Relaxed structures from a DFT study of interstitial H near the interface of amorphous La2O3 on amorphous SiO2

They can include metastable forms and reference structures, such as a clean host or a free molecule. Learned potentials proposed many of the starting structures, and made any amorphous part.

A periodic cell (HLa72O248Si70, charge +1), relaxed in HSE06:
391
Lattice="11 11 0 -11 11 0 0 0 26.0342" pbc="T T T"
Si 1.327 3.857 0.077
La -6.111 10.407 0.113
La 4.88 10.409 0.094
Si 1.35 14.865 0.067
O -5.32 8.081 0.243
O 0.956 8.144 0.338
O 5.665 8.078 0.269
O 0.971 19.154 0.323
La -9.683 11.844 0.463
La 1.321 11.857 0.477
O 7.396 10.777 0.593
O -3.584 10.762 0.655
La -2.317 2.977 0.764
O 9.959 11.378 0.837
La -2.298 13.99 0.791
O 2.713 14.342 0.85
O 0.077 3.238 0.89
O 2.692 3.335 0.859
La -0.701 6.424 0.896
O -1.013 11.336 0.877
O 0.099 14.228 0.871
La -0.677 17.447 0.916
O -8.004 10.452 1.108
O 2.994 10.456 1.104
La 2.78 6.939 1.376
La 2.805 17.976 1.372
O 6.11 14.263 1.549
O -4.909 14.261 1.579
O -2.23 4.946 2.181
O -2.216 15.949 2.21
La -3.741 8.949 2.482
La 7.258 8.966 2.471
O -5.642 10.541 2.472
O 5.364 10.546 2.458
O 0.878 6.059 2.589
O -1.507 8.203 2.563
O 0.909 17.096 2.586
O -1.486 19.246 2.564
La -4.519 5.274 2.832
O 8.593 13.026 2.845
La -4.524 16.276 2.835
O 4.102 5.673 2.93
O -9.695 11.943 2.933
O -2.392 13.037 2.863
O 4.116 16.703 2.919
O 1.311 11.942 2.961
La 2.732 3.779 3.342
La -0.939 11.056 3.322
La 10.067 11.06 3.296
La 2.736 14.82 3.319
O 2.712 8.237 3.365
La -4.636 12.479 3.439
La 6.347 12.5 3.418
O 2.726 19.262 3.375
La 3.084 10.542 3.463
La -7.92 10.571 3.48
O -4.618 7.467 4.046
O 6.386 7.479 4.021
O -6.837 13.28 4.13
O 4.155 13.316 4.12
La -1.342 3.885 4.175
La 0.197 7.547 4.189
La -1.363 14.887 4.206
La 0.217 18.578 4.193
O -3.081 10.251 4.331
O 7.924 10.255 4.337
O -3.973 4.048 4.598
O -3.976 15.066 4.613
O 0.401 9.817 4.843
O 1.019 3.614 4.904
La -6.985 7.124 4.937
La 4.005 7.107 4.928
O 1.015 14.639 4.871
O 0.416 20.844 4.859
O -0.899 1.648 5.043
O -0.891 12.646 5.078
O 3.583 4.917 5.632
O -0.943 5.752 5.608
O 3.581 15.928 5.611
O -0.931 16.778 5.608
O -4.68 12.379 5.787
O 6.292 12.373 5.765
La 1.24 12.531 5.782
La 1.195 1.499 5.851
O 3.018 10.743 5.934
O -7.973 10.741 5.977
O 1.809 7.341 6.086
La -3.674 8.578 6.064
La 7.34 8.584 6.058
La 5.325 14.461 6.144
O 1.817 18.355 6.081
La -5.667 14.448 6.152
La -2.535 12.014 6.532
La 8.44 12.023 6.471
La 1.434 5.117 6.747
La 1.443 16.131 6.738
O 5.194 8.195 6.822
O -5.816 8.224 6.858
La 1.342 9.447 7.001
La 1.385 20.44 7.025
O -2.284 3.098 7.573
O 7.354 10.326 7.642
La 4.83 10.638 7.617
O 10.595 11.074 7.636
O -2.308 14.123 7.588
La -2.214 5.585 7.685
O -2.269 7.87 7.747
O -3.666 10.308 7.653
La -6.147 10.63 7.674
O -0.48 10.963 7.663
O 1.448 13.786 7.749
La -2.177 16.627 7.665
O -2.224 18.915 7.742
O 1.492 2.785 7.791
O -4.729 4.983 8.055
O -4.731 16.009 8.054
O -5.993 13.099 8.323
O 4.975 13.072 8.27
O -0.099 5.259 8.579
O 2.754 10.129 8.639
O -0.076 16.281 8.567
O -8.219 10.098 8.692
O 2.916 5.434 8.879
La 4.837 6.803 8.939
O 2.915 16.453 8.851
La -6.149 6.823 9.022
La -1.747 9.704 9.114
La 9.317 9.79 9.087
La -0.471 2.906 9.228
La -0.457 13.934 9.225
La 6.995 14.007 9.236
La -4.008 14.06 9.255
La -7.855 14.022 9.413
La 3.144 13.999 9.377
O 5.108 9.155 9.708
O -5.85 9.187 9.824
O 8.871 12.423 10.011
O -2.174 12.462 10.013
O -2.365 15.63 10.05
O -2.412 4.54 10.11
La 1.09 6.157 10.404
O -0.044 8.427 10.447
La 1.184 17.159 10.404
O 0.014 19.479 10.437
O 1.146 14.753 10.734
O 1.16 3.728 10.753
La 2.93 9.949 10.828
La -8.021 9.926 10.881
O 2.647 12.31 10.933
O -8.242 12.355 11.021
O -4.879 6.604 11.092
O 6.105 6.558 11.096
O 3.105 7.392 11.091
O 3.186 18.331 11.136
O 8.514 9.893 11.328
O -2.528 9.858 11.388
La 6.395 8.923 11.513
O 6.517 13.512 11.543
O 4.121 14.844 11.582
La -4.617 8.861 11.687
O -4.408 13.677 11.658
O -6.737 15.015 11.773
La -2.83 16.469 11.971
La -2.987 5.364 12.092
La -2.479 12.169 12.161
La 8.497 12.189 12.177
O 4.964 10.666 12.29
O -6.04 10.645 12.42
Si 5.378 14.231 12.429
La 1.971 2.686 12.619
O -0.388 6.275 12.629
La -0.752 8.757 12.61
La 1.987 13.659 12.576
Si -5.568 14.263 12.577
La -0.725 19.813 12.572
La 4.134 6.298 12.672
O -0.388 17.315 12.656
La 4.225 17.143 12.779
O -0.019 12.505 12.894
O 0.011 1.504 12.97
O -9.437 9.732 12.999
O 1.539 9.707 12.984
O -2.087 14.472 13.071
O -2.176 3.393 13.217
O 1.923 5.158 13.186
O 5.988 15.514 13.187
O -2.894 18.739 13.178
O -2.831 7.619 13.347
O 1.87 16.079 13.254
O 4.686 13.109 13.428
O -6.31 13.142 13.496
Si 4.806 11.486 13.647
O -4.868 15.438 13.578
O 5.567 7.963 13.668
Si -6.221 11.513 13.739
Si 0.529 5.669 13.819
O -5.321 7.735 13.883
O -1.467 10.712 13.943
O 9.496 10.724 13.95
Si 0.503 16.679 13.864
Si -0.393 11.833 14.331
Si -0.41 0.814 14.387
Si 7.006 7.792 14.372
Si -8.953 10.22 14.445
Si 2.049 10.226 14.409
O 3.387 11.15 14.353
O -7.661 11.22 14.421
O -0.242 4.49 14.639
Si -3.871 7.762 14.593
O 6.128 11.233 14.59
Si -1.605 14.52 14.6
Si -1.555 3.509 14.69
O -4.902 11.353 14.684
O -0.395 15.609 14.724
O 0.863 6.878 14.912
O 0.911 17.88 14.935
O -10.128 11.123 15.144
O 0.923 11.211 15.083
Si -4.3 15.792 15.119
O -3.906 17.346 15.123
O -1.083 13.086 15.166
O -1.067 2.056 15.256
O -8.496 8.918 15.312
O 2.43 8.938 15.331
O 3.439 6.398 15.375
O 7.303 8.992 15.431
O -3.627 9.161 15.394
O -2.973 14.94 15.44
O 3.494 17.372 15.411
O -2.716 4.124 15.659
O -3.579 6.604 15.698
Si 2.15 7.412 15.729
Si 2.211 18.398 15.74
Si 6.705 10.427 15.884
Si -4.272 10.524 15.935
O -5.62 15.595 16.032
O 5.641 15.791 16.156
Si -3.76 5.148 16.351
Si 4.08 5.399 16.54
Si 4.231 16.437 16.582
O 7.819 11.302 16.675
O -3.173 11.433 16.7
O 2.932 4.342 16.942
O -5.502 10.215 16.935
O 5.46 10.189 16.888
O 3.137 15.305 16.958
O 2.059 7.367 17.344
O 2.096 18.393 17.355
O 1.015 13.864 17.734
O 0.945 2.817 17.778
O 4.434 6.365 17.784
O 4.479 17.437 17.827
O -3.414 5.127 17.947
Si 8.269 12.101 18.005
Si -2.685 12.217 18.021
O -1.126 1.279 18.119
O -1.071 12.347 18.11
O 7.558 13.551 18.127
O -3.338 13.696 18.131
Si 2.325 3.523 18.199
Si 2.421 14.516 18.176
O -3.269 16.293 18.225
Si 3.319 7.403 18.382
Si 5.2 9.843 18.436
Si 3.342 18.446 18.408
O 3.936 8.864 18.527
Si -5.798 9.896 18.482
O -7.062 8.915 18.57
O -7.575 13.416 18.605
O 3.446 13.351 18.613
H -3.375 17.112 18.706
Si -0.284 2.494 18.782
Si -0.186 13.532 18.775
O -1.262 3.783 18.893
Si -2.88 3.896 18.856
O -1.146 14.819 18.988
Si -2.764 14.959 18.975
O 6.538 9.117 19.054
O -4.465 9.219 19.139
O 4.858 11.199 19.247
O -6.178 11.263 19.253
O 7.826 11.329 19.343
O -3.147 11.438 19.349
O 1.933 4.496 19.439
O 2.006 15.507 19.395
O 2.857 6.898 19.814
Si -7.243 12.344 19.769
Si 3.805 12.291 19.776
O 2.87 17.918 19.83
Si 7.599 9.9 20.011
Si -3.38 10.018 20.045
O 9.047 9.201 20.235
O -8.589 11.585 20.239
O 0.436 13.134 20.222
O 0.298 2.139 20.258
O -1.944 9.295 20.26
O 2.484 11.512 20.28
O -3.385 4.001 20.387
O -3.298 14.925 20.497
Si 2.53 16.515 20.54
Si 2.5 5.515 20.555
O -6.612 13.187 20.999
O 4.437 13.165 20.987
O 3.846 4.829 21.117
Si -9.906 11.996 21.098
Si 1.163 11.982 21.102
O 3.864 15.815 21.11
O 0.311 8.195 21.217
O 0.104 10.787 21.21
O 0.305 19.162 21.209
O 0.079 21.756 21.184
Si -0.73 9.424 21.346
Si -0.742 20.385 21.326
O 6.818 10.104 21.398
O -4.121 10.284 21.448
O 1.483 5.934 21.749
O 1.502 16.915 21.736
Si -6.604 14.532 21.886
Si 4.425 14.518 21.868
Si -3.527 3.793 21.978
Si -3.536 14.743 22.066
O 2.854 8.093 22.239
Si 1.336 18.464 22.249
O 2.848 19.095 22.225
Si 1.33 7.484 22.26
O -5.12 14.835 22.397
O 5.903 14.85 22.37
O -9.358 12.521 22.529
O 1.691 12.514 22.535
O 8.03 13.348 22.494
O -3.009 13.291 22.576
O -2.824 4.985 22.791
O -1.436 9.417 22.787
O -1.465 20.395 22.758
Si -4.688 10.084 22.912
Si 6.301 10.071 22.893
O -2.841 15.941 22.872
O -6.24 9.67 23.032
O 4.748 9.68 23.09
O -7.502 14.313 23.215
O 3.545 14.296 23.209
Si -7.135 8.372 23.429
Si 3.861 8.366 23.453
O 6.392 11.53 23.574
O -3.828 8.971 23.698
O 7.162 9.005 23.742
O -4.63 11.484 23.723
O -6.12 7.183 23.801
O 4.887 7.183 23.818
O 0.83 7.77 23.764
Si -8.544 13.167 23.783
Si 2.493 13.165 23.787
O 0.835 18.756 23.753
Si -2.247 8.68 23.943
Si 7.559 12.635 23.884
Si -2.257 19.685 23.944
O -1.988 7.108 24.003
Si -3.461 12.604 23.977
O -2.014 18.11 24.003
Si -2.691 5.661 24.255
Si -2.698 16.666 24.305
O 8.791 11.844 24.599
O 1.351 2.949 24.695
O -2.202 11.845 24.672
O 1.387 13.963 24.682
O -7.953 8.696 24.804
O 3.04 8.676 24.828
O -10.056 10.319 24.767
O 0.95 10.322 24.791
O -7.639 12.314 24.811
O 3.39 12.313 24.824
O 6.972 13.685 24.925
Si 1.345 19.811 24.946
O -4.14 5.961 24.952
Si 1.338 8.81 24.968
O -4.037 13.681 24.993
O -4.143 16.963 25.007
O -1.815 4.882 25.315
Si -5.488 6.816 25.276
Si 5.501 6.815 25.301
O -1.851 9.271 25.391
O 9.17 9.287 25.377
O -1.805 15.91 25.366
La 4.865 14.476 25.733
La -6.157 14.467 25.765
O 1.33 5.43 25.935
Si -2.16 10.782 25.944
Si 8.828 10.805 25.894
O 1.344 16.439 25.942
O 4.523 5.745 26.003
O 4.541 16.751 25.997

A periodic cell (HLa72O248Si70, net moment 1 μB), relaxed in HSE06:
391
Lattice="11 11 0 -11 11 0 0 0 26.0342" pbc="T T T"
Si 1.349 3.878 0.067
La -6.11 10.429 0.105
La 4.89 10.428 0.105
Si 1.349 14.878 0.067
O -5.324 8.099 0.266
O 5.677 8.098 0.267
O 0.965 8.17 0.329
O 0.966 19.171 0.328
La -9.677 11.868 0.475
La 1.323 11.868 0.475
O -3.599 10.802 0.602
O 7.4 10.802 0.603
La -2.298 3.002 0.78
O -1.035 11.404 0.843
O 9.965 11.404 0.843
La -2.298 14.002 0.78
O 0.095 3.249 0.869
O 2.707 3.342 0.85
La -0.684 6.449 0.907
O 0.095 14.25 0.87
O 2.707 14.343 0.85
La -0.683 17.449 0.906
O -7.996 10.476 1.11
O 3.003 10.475 1.11
La 2.8 6.992 1.389
La 2.801 17.995 1.389
O -4.904 14.285 1.552
O 6.096 14.286 1.553
O -2.21 4.949 2.202
O -2.21 15.95 2.201
O -1.515 8.211 2.539
La -3.75 8.985 2.5
La 7.25 8.984 2.501
O -5.63 10.57 2.46
O 5.37 10.569 2.46
O -1.514 19.212 2.54
O 0.905 6.115 2.585
O 0.906 17.117 2.585
La -4.526 5.321 2.807
La -4.526 16.32 2.806
O 4.104 5.694 2.927
O -9.707 11.936 2.942
O 1.293 11.935 2.942
O -2.408 13.045 2.854
O 8.591 13.044 2.855
O 4.105 16.697 2.926
La 2.723 3.813 3.339
La -0.938 11.06 3.3
La 10.061 11.06 3.301
La 2.723 14.816 3.339
O -8.231 8.278 3.374
O 2.769 8.276 3.374
La -4.661 12.54 3.415
La 6.339 12.54 3.415
La -7.898 10.586 3.481
La 3.102 10.584 3.48
O -4.627 7.488 4.034
O 6.372 7.487 4.034
O -6.909 13.239 4.114
O 4.091 13.241 4.114
La -1.402 3.884 4.228
La 0.161 7.547 4.204
La -1.402 14.885 4.227
La 0.162 18.549 4.204
O -3.062 10.228 4.366
O 7.937 10.228 4.366
O -4.027 4.099 4.573
O -4.028 15.098 4.572
O 0.375 9.806 4.829
O 0.375 20.808 4.83
O 0.983 3.648 4.872
La -7.005 7.108 4.948
La 3.994 7.106 4.948
O 0.983 14.65 4.871
O -0.895 1.634 5.054
O -0.894 12.634 5.054
O 3.554 4.896 5.607
O -1.001 5.774 5.633
O 3.554 15.898 5.606
O -1.001 16.775 5.632
O -4.632 12.454 5.726
O 6.368 12.454 5.725
La 1.228 1.522 5.784
La 1.23 12.523 5.781
O -8.009 10.734 5.986
O 2.991 10.734 5.986
O 1.78 7.325 6.058
La -3.663 8.54 6.09
La 7.336 8.54 6.09
O 1.78 18.326 6.058
La -5.673 14.466 6.168
La 5.326 14.466 6.168
La -2.538 11.97 6.495
La 8.461 11.97 6.496
La 1.412 5.114 6.758
La 1.412 16.115 6.757
O -5.811 8.177 6.859
O 5.188 8.177 6.859
La 1.324 9.422 7.01
La 1.324 20.422 7.011
O -2.289 3.076 7.579
O -3.687 10.294 7.64
O 7.312 10.294 7.64
O -2.289 14.076 7.578
O 1.433 2.762 7.742
La -2.225 5.578 7.745
La -6.184 10.548 7.709
La 4.815 10.548 7.709
O -0.46 10.966 7.663
O 10.54 10.964 7.663
O 1.434 13.762 7.74
La -2.225 16.578 7.745
O -2.273 7.866 7.808
O -2.275 18.866 7.809
O -4.746 4.933 8.064
O -4.746 15.933 8.064
O -6.025 13.023 8.271
O 4.976 13.023 8.27
O -0.11 5.246 8.603
O -0.11 16.246 8.602
O -8.232 9.918 8.672
O 2.767 9.915 8.671
O 2.892 5.41 8.836
O 2.892 16.41 8.835
La -6.18 6.787 9.038
La 4.82 6.787 9.038
La -1.735 9.733 9.149
La 9.264 9.732 9.15
La -0.476 2.877 9.232
La -4.012 13.946 9.241
La -0.475 13.877 9.229
La 6.988 13.946 9.242
La -7.867 13.955 9.366
La 3.133 13.956 9.365
O -5.853 9.146 9.813
O 5.147 9.146 9.813
O -2.127 12.354 10.015
O 8.872 12.354 10.016
O -2.435 4.491 10.127
O -2.434 15.49 10.127
La 1.16 6.107 10.43
La 1.16 17.107 10.43
O 0.023 8.473 10.489
O 0.021 19.472 10.489
O 1.143 3.696 10.735
O 1.143 14.695 10.734
La -8.104 9.839 10.88
La 2.894 9.838 10.88
O -8.36 12.235 10.906
O 2.64 12.234 10.904
O -4.874 6.574 11.093
O 6.125 6.574 11.093
O 3.189 7.273 11.117
O 3.189 18.273 11.117
O -2.532 9.815 11.408
O 8.467 9.815 11.409
O -6.844 14.805 11.508
O 4.157 14.806 11.506
O -4.491 13.401 11.55
O 6.508 13.4 11.55
La -4.634 8.842 11.68
La 6.365 8.842 11.68
La -2.983 5.338 12.104
La -2.983 16.338 12.103
La -2.483 12.144 12.192
La 8.517 12.143 12.193
O -6.137 10.54 12.433
O 4.861 10.54 12.434
Si -5.627 14.172 12.392
Si 5.372 14.172 12.392
La 1.994 2.6 12.562
O -0.317 6.255 12.642
La -0.737 8.735 12.627
La 1.994 13.599 12.561
O -0.317 17.255 12.642
La -0.737 19.735 12.628
La 4.245 6.093 12.763
La 4.246 17.094 12.763
O 0.013 1.477 12.988
O -9.456 9.692 13.037
O 1.542 9.692 13.037
O 0.013 12.476 12.989
O -2.174 3.369 13.228
O 1.963 5.053 13.214
O -2.174 14.37 13.228
O -5.006 15.444 13.162
O 5.994 15.444 13.161
O 1.964 16.052 13.212
O -2.814 7.578 13.351
O -6.396 13.088 13.379
O 4.601 13.089 13.377
O -2.815 18.578 13.351
Si -6.264 11.485 13.709
Si 4.733 11.486 13.709
Si 0.583 5.618 13.83
Si 0.584 16.617 13.829
O -5.313 7.683 13.87
O 5.686 7.682 13.869
O -1.498 10.699 13.966
O 9.504 10.699 13.966
Si -0.405 0.79 14.405
Si -0.407 11.79 14.406
Si -8.962 10.193 14.474
Si 2.036 10.194 14.474
O -7.681 11.204 14.451
O 3.316 11.206 14.451
Si -3.868 7.734 14.582
Si 7.131 7.735 14.582
O -4.923 11.344 14.64
O 6.073 11.347 14.641
Si -1.546 3.49 14.698
O -0.243 4.479 14.655
Si -1.547 14.491 14.698
O -0.242 15.478 14.655
O 0.952 6.817 14.922
O 0.955 17.816 14.921
O -10.137 11.093 15.177
O 0.86 11.091 15.179
O -1.061 2.039 15.267
O -8.497 8.892 15.339
O 2.503 8.893 15.338
O -1.063 13.039 15.268
O 3.532 6.36 15.418
O -3.654 9.148 15.366
O 7.342 9.15 15.363
O 3.534 17.359 15.417
O -2.705 4.108 15.675
O -3.571 6.594 15.704
Si 2.231 7.363 15.739
O -2.705 15.111 15.674
O -3.573 17.596 15.705
Si 2.233 18.362 15.739
Si -4.293 10.518 15.895
Si 6.704 10.519 15.895
O -5.337 15.772 16.189
O 5.664 15.771 16.188
Si -3.737 5.142 16.367
Si -3.738 16.143 16.367
Si 4.25 5.426 16.596
Si 4.251 16.425 16.595
O -3.179 11.397 16.677
O 7.818 11.399 16.677
O -5.517 10.224 16.909
O 5.481 10.223 16.91
O 3.135 4.309 16.962
O 3.136 15.309 16.962
H -0.927 19.653 17.12
O 2.098 7.344 17.354
O 2.101 18.342 17.354
O 0.995 2.883 17.734
O 0.996 13.883 17.735
O 4.49 6.422 17.847
O 4.492 17.42 17.847
O -3.37 5.159 17.96
Si -2.694 12.151 18.017
Si 8.305 12.151 18.016
O -3.37 16.159 17.96
O -1.087 1.333 18.109
O -1.086 12.333 18.11
Si 2.401 3.536 18.179
O -3.405 13.595 18.174
O 7.594 13.595 18.175
Si 2.401 14.536 18.179
Si 3.342 7.434 18.404
Si 3.345 18.433 18.404
O -7.073 8.912 18.533
O 3.925 8.913 18.535
Si -5.797 9.877 18.452
Si 5.202 9.877 18.453
O -7.574 13.377 18.625
O 3.427 13.378 18.626
Si -0.223 2.544 18.752
Si -0.223 13.544 18.753
O -1.209 3.826 18.904
Si -2.829 3.94 18.881
O -1.209 14.827 18.903
Si -2.828 14.94 18.88
O -4.468 9.16 19.082
O 6.53 9.16 19.083
O -6.153 11.232 19.26
O 4.847 11.233 19.26
O -3.126 11.348 19.337
O 7.874 11.347 19.336
O 1.983 4.535 19.392
O 1.984 15.536 19.391
O 2.873 6.936 19.838
Si -7.218 12.312 19.783
Si 3.782 12.313 19.784
O 2.876 17.936 19.838
Si -3.383 9.929 20.016
Si 7.616 9.929 20.017
O 0.385 2.167 20.214
O -1.941 9.221 20.246
O 9.057 9.221 20.249
O 0.385 13.167 20.215
O -8.553 11.543 20.27
O 2.448 11.544 20.271
O -3.333 4.056 20.411
O -3.333 15.056 20.41
Si 2.518 5.534 20.541
Si 2.519 16.535 20.541
O -6.583 13.175 20.998
O 4.418 13.176 20.999
O 3.849 4.824 21.104
Si -9.878 12.01 21.089
Si 1.123 12.011 21.089
O 3.849 15.824 21.105
O 0.335 8.211 21.211
O 0.069 10.804 21.18
O 0.335 19.212 21.211
O 0.067 21.805 21.18
Si -0.73 9.418 21.329
Si -0.731 20.419 21.33
O -4.147 10.172 21.408
O 6.851 10.174 21.408
O 1.497 5.943 21.739
O 1.497 16.944 21.738
Si -6.585 14.534 21.868
Si 4.415 14.534 21.869
Si -3.523 3.824 21.992
Si -3.523 14.824 21.991
O 2.868 8.108 22.238
O 2.868 19.109 22.237
Si 1.349 7.494 22.254
Si 1.349 18.495 22.254
O -5.101 14.871 22.351
O 5.899 14.872 22.352
O -9.341 12.545 22.521
O 1.659 12.545 22.522
O -2.973 13.377 22.506
O 8.027 13.377 22.506
O -2.837 5.014 22.82
O -1.442 9.421 22.766
O -2.837 16.014 22.819
O -1.441 20.421 22.768
Si -4.684 10.103 22.894
Si 6.314 10.104 22.895
O -6.236 9.7 23.072
O 4.763 9.7 23.073
O -7.465 14.314 23.209
O 3.535 14.314 23.21
Si -7.125 8.391 23.448
Si 3.875 8.39 23.449
O -4.607 11.555 23.598
O 6.392 11.555 23.598
O -3.824 9.03 23.734
O 7.176 9.031 23.734
O -6.103 7.206 23.816
O 4.898 7.206 23.817
O 0.843 7.78 23.756
Si -8.524 13.18 23.777
Si 2.476 13.181 23.778
O 0.843 18.78 23.756
Si -2.244 8.713 23.947
Si -3.441 12.665 23.899
Si 7.558 12.665 23.899
Si -2.244 19.713 23.948
O -1.998 7.139 24.02
O -2 18.14 24.021
Si -2.692 5.69 24.281
Si -2.692 16.689 24.281
O -2.206 11.878 24.61
O 8.793 11.877 24.611
O 1.377 2.98 24.678
O 1.377 13.981 24.679
O -7.949 8.706 24.82
O 3.051 8.704 24.821
O -10.044 10.34 24.774
O 0.957 10.34 24.775
O -7.627 12.323 24.807
O 3.373 12.323 24.808
O -4.028 13.72 24.935
O 6.972 13.72 24.935
O -4.135 5.984 24.99
Si 1.348 8.829 24.957
O -4.135 16.982 24.99
Si 1.348 19.829 24.956
O -1.805 4.911 25.33
Si -5.488 6.836 25.298
Si 5.513 6.835 25.298
O -1.804 15.911 25.329
O -1.824 9.32 25.378
O 9.175 9.32 25.38
La -6.145 14.491 25.742
La 4.854 14.491 25.743
O 1.352 5.452 25.94
Si -2.17 10.833 25.902
Si 8.83 10.833 25.903
O 1.352 16.452 25.941
O 4.538 5.767 26.008
O 4.538 16.768 26.006
